Simulation summary

compound & symmetry & functional & remark & formation energy per atom [eV atom⁻¹] & experiment \\
\hline
matlockite-type BaFI & - & PET-MAD-S 1.6 (machine-learned potential) & - & -3.31 & - \\
Pb4SiGe5 & Imm2 & PET-OMAD-S (machine-learned potential) & - & 0.26 & - \\
ordered In$_{0.5}$Ga$_{0.5}$Se & R3m, rhombohedral & MACE-MPA-0+D3(BJ) (machine-learned potential) & - & -0.54 & - \\
ZnSnO$_{2}$ (zinc tin oxide) & Imma, orthorhombic & PBE+D3(BJ) & - & -1.18 & - \\
B8N7P & Pm & DFT (PBE) & doubtful: it includes the strain energy of another functional's geometry & -1.04 & - \\
rubidium hexachloroplumbate & Fm-3m, cubic & PBEsol+D3(BJ) & - & -1.50 & formation enthalpy -1293 kJ/mol (single crystal, 298 K) \\
InGa$_{2}$AlO$_{6}$ (indium gallium aluminum oxide) & Cm, monoclinic & WC & doubtful: it includes the strain energy of another functional's geometry & -1.97 & - \\
WMoAs₂I₂ & P6̄m2, no. 187 & rev-vdW-DF2 & - & 0.17 & - \\
Sc$_{2}$InYN$_{4}$ (scandium indium yttrium nitride) & P2/m, monoclinic & PET-MAD-S 1.6 (machine-learned potential) & - & -1.57 & - \\
LaSi$_{6}$ (lanthanum silicide) & Cmcm, orthorhombic & DFT-LDA & - & -0.20 & - \\
Gd$_{2}$Pt$_{2}$In intermetallic & Pbam, orthorhombic & PBE+U & - & -0.99 & - \\
Co$_{6}$HfGe$_{3}$Si$_{3}$ & P-6m2, hexagonal & DFT-LDA & doubtful: it includes the strain energy of another functional's geometry & -0.58 & - \\